SnSi$_{3}$O$_{8}$ (C2, no. 5) | rigid-ion Morse (force field) | atomic volume 14.8 Å³ per atom
K$_{2}$TiAs$_{2}$ (Ibam, no. 72) | PET-OMAD-S (machine-learned potential) | atomic volume 30.7 Å³ per atom
Sn2TeS (P4/mmm) | DFT (PBE) | atomic volume 29.3 Å³ per atom
GdZn$_{3}$As$_{3}$ (Pnma, no. 62) | PBE+U | atomic volume 21.0 Å³ per atom
Sn3SiO8 (R-3), +3% uniaxial strain along [11-20] | DFT (PBE) | atomic volume 10.6 Å³ per atom
B27 TiSi, uniaxial [010] strain of -3.6% | r2SCAN meta-GGA | atomic volume 14.5 Å³ per atom
HfZrRe$_{2}$Si$_{2}$ (Pm, no. 6) | optB86b-vdW | atomic volume 15.9 Å³ per atom
NbMoN2 (P3m1) | MACE-MPA-0 (machine-learned potential) | atomic volume 12.5 Å³ per atom
La$_{2}$PbSnO$_{6}$ (P4/mmm, no. 123) | DFT (PBEsol) | atomic volume 15.1 Å³ per atom
Mo$_{2}$TeS$_{3}$ (Cm, no. 8) | PBE+D3(BJ) | atomic volume 19.0 Å³ per atom
MnFe$_{2}$ (Fmmm, no. 69), biaxial ε$_{∥}$ = -4.5%, (001) plane | PET-OMat-S (machine-learned potential) | atomic volume 10.5 Å³ per atom
Hg2Zn5S6Te (R3m), -1% biaxial strain in the (0001) plane | SevenNet-l3i5 (machine-learned potential) | atomic volume 23.1 Å³ per atom